| compound | space group | system | method | remark | result |
|---|---|---|---|---|---|
| Ru(tmm)(CO)3 adsorbed on Ru(0001) precovered with 7.5 CO per nm² | - | 1.59 nm² cell, tmm: trimethylenemethane | r²SCAN+rVV10//rev-vdW-DF2 | the same calculation in rev-vdW-DF2 missed its lab check on clean surfaces | adsorbate binding energy (negative = attractive) -3.21 eV |
| slab of Ge(111) whose top-layer atoms are each capped with one H | - | etch step (*Ge)GeH3 + *Ge-H → *Ge + *Ge + GeH4(g) (GeH4 leaving, with a neighbour's H; once the site has reacted with 2 H2), supercell cross-section 1.25 nm² | rev-vdW-DF2//r²SCAN+rVV10 | r2SCAN+rVV10 missed its lab check on desorption; may include the relief of strain in an etched pit | reaction energy E_rxn with the separated products as the final state 0.58 eV; energy required to desorb the volatile reaction product 0.21 eV |
| ZrSi₂ | Cmcm, No. 63 | Na interstitial (Naᵢ) | PBEsol on r²SCAN geometries | not checked against measurements; it pushes an atom of Si off its site | heat of solution of Na from bulk sodium 4.49 eV |
| a-InGaO (In:Ga = 1:5) | - | In atom (with a share of the trapped electrons; neighbours O at 2.14, 2.31, 2.38, 2.38 and 2.39 Å; nearest metal Ga at 2.66 Å; 1.99 Å from the defect) at an O vacancy (charge 0; the missing O was bonded to 1 In and 2 Ga; nearest metals Ga at 1.4 Å, In at 2.0 Å, Ga at 2.7 Å, Ga at 2.9 Å and Ga at 3.3 Å) | r²SCAN ΔSCF | not checked against measurements; a learned potential made the glass | In 3d core-level binding energy shift relative to the In average in the defect-free film -0.32 eV |